Crystal & System & Functional & Result \\
\hline
reactant complex (RC) of the oxidative addition RhCl3(g) + HCl(g) → RhHCl4(g) & singlet & ωB97X-D3(BJ) & total Hirshfeld charge on the first reactant's atoms -0.18 e \\
reactant complex of the gas-phase silylation Ni(tmeda)Cl2 + Si2H6 → Ni(tmeda)(SiH3)Cl + SiH3Cl & triplet; tmeda: tetramethylethylenediamine & ωB97X-V & total Hirshfeld charge on the first reactant's atoms 0.07 e; net spin population on the first reactant's atoms 1.95 \\